Computed values

- Pd4Au3 [No. 71], (010) surface plane, 9.9 Å thick: r2SCAN mean distance to the nearest neighbour 2.804 Å, distance between the film's outermost nuclei 7.953 Å, shortest distance between two atoms 2.784 Å
- Ca2Al3 [No. 43], (100) surface plane, 12.7 Å thick: r2SCAN mean distance to the nearest neighbour 2.819 Å, distance between the film's outermost nuclei 11.65 Å, shortest distance between two atoms 2.592 Å